Within ωB97M-V//r2SCAN+rVV10, the reaction OH* + BuSH → SBu* + H2O (BuSH = butanethiol) on SiO₂(101) (α-cristobalite, 4.9 single SiOH/nm²) (1.63 nm² periodic slab model) (remark: r2SCAN+rVV10 missed its lab check on barriers) is found to have an activation barrier (from the adsorbed state) of 1.67 eV and a transition-state energy (relative to the separated reactants) of 0.99 eV.
Within HSE06-D3(BJ)//r2SCAN+rVV10, the etch step H2O2(g) → H2O (near the surface, with no covalent bond to it) + O (on its neighbour Si and the site's own Si), with the surface's Si-Si (the named bond) parted (the first reaction of H2O2 near the Si-Si back bond of (*Si)2Si(OH)2; once the site has reacted with 1 H2O) on Si(100)-(2×1), with one H on each dimer atom (1.18 nm² cell) (remark: r2SCAN+rVV10 missed its lab check on barriers; another bond may react more easily) is found to have an activation barrier (from the adsorbed state) of 1.05 eV, a transition-state energy (relative to the separated reactants) of 0.49 eV and a reverse barrier of 6.11 eV.
Within r2SCAN+rVV10, the reaction Si3H8(g) → Si2H5* + SiH3* (dissociative adsorption; Si2H5 goes to the Si atom and SiH3 to the Ge atom) at neighbouring atoms of two dimers in one row (bare Si and bare Ge) on otherwise hydrogen-covered silicon (001)-(2×1) surface (2.36 nm² simulation cell) (remark: this method missed its lab check on barriers; a lower path may exist) is found to have an activation barrier (from the adsorbed state) of 0.31 eV, a transition-state energy (relative to the separated reactants) of -0.33 eV, a reverse barrier of 2.21 eV and an overall barrier (largest rise from any state to a later one) of 0.31 eV.
Within r2SCAN+rVV10, the ligand transfer F* + Si(CH3)4 → CH3* + SiF(CH3)3, which hands CH3 to a top Hf atom (originally bonded to 5 F and 3 O) on fluorinated monoclinic HfO2(-111), with 18.3 F per nm² (1.31 nm² cell) (remark: this method missed its lab check on barriers; a higher saddle may lie on the way; other bonds change too; the starting site has a lower form; the surface is metastable, as it has a lower form) is found to have an activation barrier (from the adsorbed state) of 1.58 eV, a transition-state energy (relative to the separated reactants) of 1.18 eV and a reverse barrier (from the adsorbed products) of 0.90 eV.
The reaction Mo(CO)6 → Mo(CO)5* + CO on (0001)-oriented β-Si₃N₄ surface functionalized with chlorine at 6.0 atoms/nm² and NH at 6.0 groups/nm² (1.50 nm² periodic slab model) was studied in r2SCAN+rVV10 (remark: this method missed its lab check on barriers), where its activation barrier (from the adsorbed state) equals 1.56 eV and its transition-state energy (relative to the separated reactants) equals 1.18 eV.